First-principles data

Q: What does DFT-PBEsol give for AuAlHf2O6 (space group Pmm2) (at 5 GPa)?
A: The calculated direct gap Eg,dir is 0.768 eV.

Task: estimate the DFT-PBEsol result for RhCo7 (space group C2/m) (uniaxially strained by -1% along [001]).
Answer: maximum distance from Co to its first-shell neighbors 2.593 Å and avg. transverse strain εT 0.298 %